HfTiPd (space group P4/nmm) by HSE06 => lowest ω_opt(Γ) (< 0 if imaginary) 71.94 cm^-1